Simulation summary

* PtZnPb2O6 in R3: PET-OMat-S (machine-learned potential) C44 7.98 GPa, νH 0.386, longitudinal acoustic velocity (polycrystalline average) 2.840 km/s, vt (polycrystal) 1.224 km/s, elastic Debye temperature θD 173.1 K